We ran PBE0-D3(BJ)//ωB97X-D3(BJ) on the product complex of the gas-phase protolysis Cu(Me-amd) + HCOOH → Cu(HCOO) + HMe-amd (singlet; HMe-amd: N,N'-dimethylacetamidine, Me-amd: N,N'-dimethylacetamidinate) (remark: not checked against measurements) and found that its enthalpy at 298 K relative to the separated reactants is -241.9 kJ/mol.
When the Ru interstitial (Ru_i) in Si (charge 0, spin 1, about Td symmetry, nucleus: Si with 4 Si at 2.35 to 2.36 Å, 4.52 Å from the atom with the most spin, mean of 12 alike) is calculated with DFT-HSE06 (remark: the isotropic part lacks core polarization), the isotropic ²⁹Si hyperfine coupling a is -9.95 MHz and the axial ²⁹Si hyperfine coupling b (A∥ = a + 2b) is -0.88 MHz.
When an inhibitor layer of ethanethiol (bound by EtSH + OH* → C2H5S* + H2O) on amorphous Al2O3 with 7.2 OH per nm² (1.11 nm² cell) is calculated with r2SCAN+rVV10 (remark: this method missed its lab check on layers' densities and losses; one patch of a glass that a learned potential made; the full layer is unfavourable at 200 °C and 100 Pa; the slab has a lower form), the reaction energy per added molecule (from 3.6 to 4.5 per nm²) is 0.34 eV and the reaction energy per added molecule (from 4.5 to 5.4 per nm²) is 0.79 eV.
We ran HSE06 ΔSCF on r2SCAN+rVV10 geometries on an Al atom (bonded to H and 2 C, and to O of the surface) of intact adsorbed AlHMe2 on α-cristobalite SiO2(101) with 4.9 single silanols per nm² (coverage 0.61 per nm²) (remark: not checked against measurements) and found that its core-level Al 2p3/2 binding-energy shift (relative to Al bonded to H and 2 C in gaseous AlHMe2) is -1.13 eV.